DFT results

InGaZnO4 with an amorphous structure, In atom (neighbours O at 2.14, 2.15, 2.16, 2.17, 2.23 and 2.35 Å; nearest metal In at 2.96 Å; 5.13 Å from the defect) at an O vacancy (charge +1; the missing O was bonded to 1 In, 1 Ga and 2 Zn; nearest metals Ga at 1.9 Å, Zn at 2.2 Å, Zn at 2.3 Å, In at 2.5 Å and Zn at 3.3 Å); LAK on r2SCAN geometries (remark: not checked against measurements; a learned potential made the glass; it may ionize in a larger cell; the isotropic part lacks core polarization; this form is never the stable one in HSE06); isotropic ¹¹⁵In hyperfine coupling: 127 MHz; principal ¹¹⁵In hyperfine value (smallest in size): 124 MHz; principal ¹¹⁵In hyperfine value (middle in size): 124 MHz; principal ¹¹⁵In hyperfine value (largest in size): 132 MHz
amorphous mixed oxide of indium, gallium and zinc in the atomic proportions 2:1:1, In atom (bonded to 6 O at 2.09 to 2.53 Å), quenched sample no. 6, free of defects; r2SCAN with semicore states (remark: such values missed their lab check, which had only other elements; a learned potential made the glass; the sign means little, as η is near 1); quadrupole coupling C_Q of ¹¹⁵In: -229 MHz
cubic BN, interstitial N (N_i), charge 0, spin 1/2, about D2 symmetry, nucleus: N with 1 N at 1.27 Å and 2 B at 1.44 Å, part of the defect and with the most spin, mean of 2 alike; DD-PBE0 on HSE06 geometries; isotropic ¹⁴N hyperfine coupling a: 11.2 MHz; axial ¹⁴N hyperfine coupling b (A∥ = a + 2b): 23.3 MHz; quadrupole coupling eQVzz/h of ¹⁴N: -4.24 MHz; net spin on the atom (in its Voronoi cell): 0.370 electrons
bare TiN(100), reaction Mo(PhEt)2 → C16H19Mo* + H* (by C-H scission, on the surface's metal atoms; Mo(PhEt)2 = bis(ethylbenzene)molybdenum) at a full inhibitor layer of butylphosphonic acid (bound by BuPO3H2 → PC4H10O3* + ½ H2; 5.6 per nm²), 1.78 nm² cell, gas at 10 Pa; transition-state theory on optB88-vdW//r2SCAN+rVV10 (remark: not checked against measurements; a surface atom is drawn up, over an unknown barrier; from a constrained structure, not a true saddle; its electronic state is in doubt; the final products' energy is unknown; with estimated vibrations); log10 of the net rate per site in s⁻¹, ignoring competing reactions (150 °C): -94.7; log10 of the net rate per site in s⁻¹, ignoring competing reactions (250 °C): -77.0; log10 of the net rate per site in s⁻¹, ignoring competing reactions (350 °C): -64.9
alpha-quartz SiO2 (P3221), C on Si's site next to interstitial H, charge 0, spin 1/2, about C1 symmetry, nucleus: C with 3 O at 1.33 to 1.38 Å, part of the defect and with the most spin; PBEsol on HSE06 geometries (remark: this charge is never the stable one); isotropic ¹³C hyperfine coupling a: 427 MHz; axial ¹³C hyperfine coupling b (A∥ = a + 2b): 64.7 MHz; net spin on the atom (in its Voronoi cell): 0.629 electrons
near-interfacial Si DB (back bonds to 2 O and 1 Si) in the SiO2/Si0.75Ge0.25(110) structure with Si0.75Ge0.25 constrained in-plane to the Si lattice, 1.4 Å into the amorphous SiO2 from interface 1, total charge 0, reaction: Si• + NH3 → Si-NH2 + H; LC-ωPBE (remark: one path at one site in one model; the released atom ends up bonded, not free; an end point may not be fully relaxed; the path dips below its end; not checked against measurements); energy of the final state relative to the neutral dangling bond alone and NH3 in the gas: 0.06 eV
amorphous HfO2 surface with an OH density of 6.7 nm⁻², HfI4 adsorbed on a full inhibitor layer of butylphosphonic acid (bound by BuPO3H2 + OH* → PC4H10O3* + H2O; 3.3 per nm²), less one molecule per cell,, simulation cell cross-section 1.19 nm²; optB88-vdW//r2SCAN+rVV10 (remark: not checked against measurements; one patch of a glass that a learned potential made); molecular adsorption energy (negative if bound): -1.55 eV
reaction Ru(C2H5)Cp(CO)2* + O* → Ru(C2H5)Cp(CO)* + CO2* on Ru(10-15); r2SCAN+rVV10//rev-vdW-DF2 (remark: the same calculation in rev-vdW-DF2 missed its lab check; a lower path, on which other bonds change too, may exist; a much lower path may exist); activation barrier from the separately adsorbed reactants: 2.24 eV